Calculated properties

r2SCAN predicts that triclinic GeN4O2Si2Zr in P1 (remark: doubtful: it includes the strain energy of another functional's geometry) has a ΔH_mix relative to GeSiN2O (Cc) and ZrSiN2O (Cc) of 39.21 meV/atom.